Simulation summary

With DFT-PBEsol, we obtain for the (110) face of tetragonal TaNbWMo (space group P4mm, tetragonal) (slab thickness = 6.8 Å) a surface energy of 3.10 J/m². With DFT-HSE06, we obtain for the (010) face of orthorhombic SrMgAu (space group Pnma, orthorhombic) (slab thickness = 6.7 Å) (remark: doubtful: it includes the strain energy of another functional's geometry) a surface energy of 0.68 J/m². With DFT-r2SCAN, we obtain for the (100) surface of GaAl2AsSb2 (space group I-4m2) (6.4 Å film) a surface energy of 0.69 J/m². With TM, we obtain for the (10-11) face of trigonal CaAg2S2 (space group P-3m1, trigonal) (slab thickness = 9.5 Å) (remark: doubtful: it includes the strain energy of another functional's geometry) a surface energy of 0.46 J/m². With SevenNet-0 (machine-learned potential), we obtain for the (001) face of monoclinic RbTiSe2 (space group C2/c, monoclinic) (slab thickness = 5.5 Å) a surface energy of 0.50 J/m². Calculations on the (001) surface of ReAl12 (space group Im-3) (7.5 Å film) with DFT-HSE06 (remark: doubtful: it includes the strain energy of another functional's geometry) yield a surface energy of 1.26 J/m². With r2SCAN+SOC, we obtain for the (110) face of tetragonal Ti3Ru (space group P4/mmm, tetragonal) (slab thickness = 8.6 Å) a surface energy of 2.03 J/m². Calculations on the (110) face of Heusler TiCu2Al (slab thickness = 6.3 Å) with r2SCAN+D3(BJ) yield a surface energy of 2.39 J/m². Calculations on the (110) surface of Ti5Mn4Cu (space group P4/mmm) (4.2 Å film) with PET-OMat-S (machine-learned potential) yield a surface energy of 1.99 J/m². Calculations on the (11-20) face of rhombohedral YScAsTe (space group R3m, rhombohedral) (slab thickness = 10.0 Å) with SevenNet-0 (machine-learned potential) yield a surface energy of 0.75 J/m². With SevenNet-l3i5 (machine-learned potential), we obtain for the (001) face of orthorhombic CoPt2 (space group Cmcm, orthorhombic) (slab thickness = 3.8 Å) a surface energy of 1.89 J/m². With DFT (LDA), we obtain for the (010) face of monoclinic Ca3Mg2Ga4 (space group C2/m, monoclinic) (slab thickness = 9.0 Å) (remark: doubtful: it includes the strain energy of another functional's geometry) a surface energy of 0.99 J/m². With DFT-HSE06, we obtain for the (10-10) face of hexagonal Y6AlSb2 (space group P-62m, hexagonal) (slab thickness = 7.1 Å) (remark: doubtful: it includes the strain energy of another functional's geometry) a surface energy of 0.89 J/m². Calculations on the (11-20) face of rhombohedral CdInPSe (space group R3m, rhombohedral) (slab thickness = 8.4 Å) with r2SCAN+D4 yield a surface energy of 0.61 J/m². Calculations on the (101) face of tetragonal rubidium hexabromotellurate (Rb2TeBr6) (space group I4/m, tetragonal) (slab thickness = 18.6 Å) with DFT-PBEsol yield a surface energy of 0.06 J/m². Calculations on the (110) surface of Mg2NbPd3 (space group P4/mmm) (10.3 Å film) with SG4 (remark: doubtful: it includes the strain energy of another functional's geometry) yield a surface energy of 1.67 J/m².